Simulation summary

TaAlPb2O6 [Fm-3m] by PBEsol -> electron effective mass m* 0.26 m_e
RaAuSF [P4/nmm] by PBEsol -> electron effective mass m* 0.18 m_e
RbLi2OCl [P4/mmm] by LDA (VWN) -> electron effective mass m* 0.47 m_e
Y3SeS2F3 [R32] by HSE06 -> electron effective mass m* 0.34 m_e
In2P2S2Te3Se3 [P1] by r²SCAN -> electron effective mass m* 0.66 m_e
Rb2Cs2OIBr [I4mm] by mBEEF -> electron effective mass m* 0.43 m_e
Ba2AuN [R3m] by PBEsol (remark: doubtful) -> electron effective mass m* 0.23 m_e
BiLaO2I2 [P4mm] by PBEsol -> electron effective mass m* 0.22 m_e
NbTaLu2O8 [I-4] by AM05 -> electron effective mass m* 3.00 m_e
SnSi4C5 [Imm2] by AK13 -> electron effective mass m* 0.33 m_e
CaRbSbBr6 [P312] by optB86b-vdW -> electron effective mass m* 0.90 m_e
ZrTl2Br6 [R-3] by mTASK -> electron effective mass m* 1.91 m_e
Mg2NaKGe4O10F2 [C2/m] by PBEsol -> electron effective mass m* 0.44 m_e
BaYAuTe3 [P21/m] by PBEsol (remark: doubtful: the gap is so narrow that the bands may be inverted) -> electron effective mass m* 0.36 m_e
PtHfTiSe6 [P312] by rVV10 (remark: doubtful: the gap is so narrow that the bands may be inverted) -> electron effective mass m* 1.14 m_e
InSb3STe2Se3 [Cm] by r²SCAN+D3(BJ) -> electron effective mass m* 0.27 m_e
BiSrBaI [R3m] by LDA -> electron effective mass m* 0.33 m_e
AgAlTe2 [P-4m2] by LDA -> electron effective mass m* 0.09 m_e
AlGa5P2As4 [R3] by LDA -> electron effective mass m* 0.11 m_e
Mg4SrSO4 [C2/m] by mTASK -> electron effective mass m* 0.39 m_e
Rb2Na2MgZn3As4 [Fmm2] by PBEsol (remark: doubtful: the gap is so narrow that the bands may be inverted) -> electron effective mass m* 0.06 m_e
MgHgZn2Te4 [P3m1] by PBEsol+D3(BJ) -> electron effective mass m* 0.05 m_e
GaYF6 [Fm-3m] by r²SCAN -> electron effective mass m* 0.61 m_e
ZnCN2 [R-3m] by PBEsol+U -> electron effective mass m* 0.70 m_e
NbAlBa2O6 [Fm-3m] by HSE06 (remark: doubtful) -> electron effective mass m* 0.98 m_e
Zn5Mg2STe6 [R3m] by PBEsol -> electron effective mass m* 0.13 m_e
GaAuZr [F-43m] by r²SCAN -> electron effective mass m* 0.45 m_e
Ga5PAs3Sb [Imm2] by vdW-DF -> electron effective mass m* 0.04 m_e
Zn2Pb2Se3Te [R3m] by PBEsol -> electron effective mass m* 0.47 m_e
SrLi2Te2 [P-3m1] by mBEEF -> electron effective mass m* 0.62 m_e
YLaAg2Se4 [P2/m] by r²SCAN+D3(BJ) (remark: doubtful) -> electron effective mass m* 0.90 m_e
CdMg4S5 [I-4m2] by r²SCAN -> electron effective mass m* 0.29 m_e